Calculated properties

With r²SCAN, we obtain for tetragonal dimolybdenum nitride (+1.6% uniaxial strain along [110]) a reflectance at 589 nm of 57.25 %, a refractive index at 589 nm of 4.371, an extinction coefficient at 589 nm of 3.471, a refractive index at 193 nm of 1.560 and an extinction coefficient at 193 nm of 2.492.
Calculations on TiVCr2N4 (Pmmm) (at 4 GPa) with PBEsol (remark: doubtful) yield a reflectance at 589 nm of 56.32 %, a refractive index at 589 nm of 2.174, an extinction coefficient at 589 nm of 3.136, a refractive index at 193 nm of 2.292 and an extinction coefficient at 193 nm of 1.924.
With WC, we obtain for Mn2WGe (P4/mmm, No. 123) a reflectance at 589 nm of 59.45 %, a refractive index at 589 nm of 3.752, an extinction coefficient at 589 nm of 3.799, a refractive index at 193 nm of 1.567 and an extinction coefficient at 193 nm of 2.631.
With PBEsol, we obtain for rock-salt zinc sulfide (Fm-3m, No. 225) (-2.4% biaxial strain in the (001) plane) a reflectance at 589 nm of 29.93 %, a refractive index at 589 nm of 3.416, an extinction coefficient at 589 nm of 0.009, a refractive index at 193 nm of 1.470 and an extinction coefficient at 193 nm of 2.463. Experimentally, unstrained ZnS (phase not stated) has a refractive index of 2.3 (approximate).
With EV93, we obtain for AgMg2O6Br (R3, No. 146) a reflectance at 589 nm of 25.62 %, a refractive index at 589 nm of 2.505, an extinction coefficient at 589 nm of 1.089, a refractive index at 193 nm of 0.939 and an extinction coefficient at 193 nm of 1.631.
With r²SCAN, we obtain for TaRhAu (I4mm) (-2.4% biaxial strain in the (001) plane) a reflectance at 589 nm of 43.23 %, a refractive index at 589 nm of 4.147, an extinction coefficient at 589 nm of 1.651, a refractive index at 193 nm of 1.550 and an extinction coefficient at 193 nm of 2.331.
With r²SCAN, we obtain for Fe5Ta3 (R32, No. 155) a reflectance at 589 nm of 58.26 %, a refractive index at 589 nm of 3.939, an extinction coefficient at 589 nm of 3.655, a refractive index at 193 nm of 1.330 and an extinction coefficient at 193 nm of 2.616.
Calculations on RuZrSi (P-62m, No. 189) (+1.5% uniaxial strain along [11-20]) with PBEsol (remark: doubtful: the k-mesh, or the interpolation on it, may be too coarse) yield a reflectance at 589 nm of 55.43 %, a refractive index at 589 nm of 4.147 and an extinction coefficient at 589 nm of 3.275.
Calculations on Cu2GeAs2 (I-42d, No. 122) with PBEsol yield a reflectance at 589 nm of 54.99 %, a refractive index at 589 nm of 5.206, an extinction coefficient at 589 nm of 2.784, a refractive index at 193 nm of 1.303 and an extinction coefficient at 193 nm of 2.502.
With LDA, we obtain for SnGaPu (P6/mmm, No. 191) a reflectance at 589 nm of 62.74 %, a refractive index at 589 nm of 3.655, an extinction coefficient at 589 nm of 4.192, a refractive index at 193 nm of 0.843 and an extinction coefficient at 193 nm of 2.384.
Calculations on MgTi3C (Pm-3m) (on the lattice of MgZr3C) with MS-PBEl yield a reflectance at 589 nm of 59.74 %, a refractive index at 589 nm of 2.849, an extinction coefficient at 589 nm of 3.672, a refractive index at 193 nm of 1.204 and an extinction coefficient at 193 nm of 1.466.
With PBEsol, we obtain for AgTa2O6 (P-1, No. 2) (remark: doubtful: a missing or small moment may come from starting with too little spin, or none) a reflectance at 589 nm of 17.48 %, a refractive index at 589 nm of 2.357 and an extinction coefficient at 589 nm of 0.395.
With SOGGA, we obtain for ZnIn2SnSb4 (Amm2) a reflectance at 589 nm of 40.96 %, a refractive index at 589 nm of 4.073, an extinction coefficient at 589 nm of 1.364, a refractive index at 193 nm of 0.745 and an extinction coefficient at 193 nm of 2.050.
Calculations on trigonal selenium (P3121, No. 152) (+4.5% shear strain between [11-20] and [0001]) with mBJ yield a reflectance at 589 nm of 28.48 %, a refractive index at 589 nm of 3.257, an extinction coefficient at 589 nm of 0.306, a refractive index at 193 nm of 1.881 and an extinction coefficient at 193 nm of 0.908. In experiments on unstrained Se (P3121), the refractive index is 2.5 (in the basal plane, 300 K).
With HSE06+BSE, we obtain for LaLu2TaO7 (Cmcm) (+1.5% biaxial strain in the (001) plane) a reflectance at 589 nm of 13.50 % and a refractive index at 589 nm of 2.162.
With MS0, we obtain for Nb3MoRu2 (P4/mmm) a reflectance at 589 nm of 63.29 %, a refractive index at 589 nm of 4.397, an extinction coefficient at 589 nm of 4.333, a refractive index at 193 nm of 0.980 and an extinction coefficient at 193 nm of 3.158.
Calculations on TiNi4Al5 (P4/mmm) (+1% biaxial strain in the (001) plane) with r²SCAN yield a reflectance at 589 nm of 50.02 %, a refractive index at 589 nm of 2.370, an extinction coefficient at 589 nm of 2.759, a refractive index at 193 nm of 1.714 and an extinction coefficient at 193 nm of 2.317.
With r²SCAN, we obtain for Sn2IrRhBa (P4/nmm, No. 129) a reflectance at 589 nm of 55.70 %, a refractive index at 589 nm of 2.338, an extinction coefficient at 589 nm of 3.157, a refractive index at 193 nm of 1.829 and an extinction coefficient at 193 nm of 1.640.
Calculations on B19 TiPt (Pmma) (+1.5% uniaxial strain along [010]) with PBEsol yield a reflectance at 589 nm of 49.18 %, a refractive index at 589 nm of 3.372, an extinction coefficient at 589 nm of 2.725, a refractive index at 193 nm of 1.508 and an extinction coefficient at 193 nm of 2.511.
With PBEsol, we obtain for Pd4YBa (F-43m, No. 216) a reflectance at 589 nm of 53.10 %, a refractive index at 589 nm of 2.961, an extinction coefficient at 589 nm of 3.093, a refractive index at 193 nm of 1.065 and an extinction coefficient at 193 nm of 1.739.
With TASK, we obtain for ordered Cd0.5Zn0.5CuO2 (Pmmm, No. 47) a reflectance at 589 nm of 16.91 %, a refractive index at 589 nm of 2.030, an extinction coefficient at 589 nm of 0.769, a refractive index at 193 nm of 1.571 and an extinction coefficient at 193 nm of 0.635.
Calculations on ordered Ga0.5Al0.5Bi (Aem2, No. 39) with PBEsol yield a reflectance at 589 nm of 40.26 %, a refractive index at 589 nm of 3.527, an extinction coefficient at 589 nm of 1.767, a refractive index at 193 nm of 0.674 and an extinction coefficient at 193 nm of 1.996.
Calculations on CuSr2Sb2O8 (C2/m, No. 12) with PBEsol yield a reflectance at 589 nm of 14.46 %, a refractive index at 589 nm of 2.187, an extinction coefficient at 589 nm of 0.264, a refractive index at 193 nm of 1.857 and an extinction coefficient at 193 nm of 0.769.
With PBEsol, we obtain for Li8Hg (I4/mmm) a reflectance at 589 nm of 86.32 %, a refractive index at 589 nm of 0.410, an extinction coefficient at 589 nm of 3.162, a refractive index at 193 nm of 0.614 and an extinction coefficient at 193 nm of 0.886.
With PBEsol, we obtain for Ni6Pt2LaCaB2 (P6/mmm, No. 191) (+2% biaxial strain in the (0001) plane) a reflectance at 589 nm of 57.83 %, a refractive index at 589 nm of 3.402, an extinction coefficient at 589 nm of 3.590, a refractive index at 193 nm of 1.393 and an extinction coefficient at 193 nm of 1.743.
Calculations on Sn6PdCa (P4/mmm, No. 123) with r²SCAN yield a reflectance at 589 nm of 67.60 %, a refractive index at 589 nm of 2.845, an extinction coefficient at 589 nm of 4.510, a refractive index at 193 nm of 0.546 and an extinction coefficient at 193 nm of 2.023.
With PBEsol, we obtain for CoSnNi6 (P4/mmm) a reflectance at 589 nm of 67.06 %, a refractive index at 589 nm of 2.249, an extinction coefficient at 589 nm of 4.094, a refractive index at 193 nm of 1.310 and an extinction coefficient at 193 nm of 2.056.
Calculations on ordered In2S2Se0.5Te0.5 (C2/m, No. 12) with r²SCAN yield a reflectance at 589 nm of 45.40 %, a refractive index at 589 nm of 2.743, an extinction coefficient at 589 nm of 2.467, a refractive index at 193 nm of 1.441 and an extinction coefficient at 193 nm of 1.831.
Calculations on AgGaTe2 (P-4m2) with PBEsol yield a reflectance at 589 nm of 29.81 %, a refractive index at 589 nm of 3.184, an extinction coefficient at 589 nm of 0.800, a refractive index at 193 nm of 1.127 and an extinction coefficient at 193 nm of 2.176. Experiment gives AgGaTe2 (chalcopyrite, I-42d) a refractive index of 3.3.
Calculations on YSc2Au3 (P4/mmm) with OFR2 yield a reflectance at 589 nm of 41.12 %, a refractive index at 589 nm of 1.483, an extinction coefficient at 589 nm of 1.977, a refractive index at 193 nm of 1.559 and an extinction coefficient at 193 nm of 2.419.
With PBEsol, we obtain for Pt3W (P63/mmc, No. 194) a reflectance at 589 nm of 57.57 %, a refractive index at 589 nm of 4.316, an extinction coefficient at 589 nm of 3.525, a refractive index at 193 nm of 1.439 and an extinction coefficient at 193 nm of 2.140.
Calculations on B5AlN4Sb2 (R3, No. 146) with PBEsol yield a reflectance at 589 nm of 31.42 %, a refractive index at 589 nm of 3.419, an extinction coefficient at 589 nm of 0.644, a refractive index at 193 nm of 2.537 and an extinction coefficient at 193 nm of 2.027.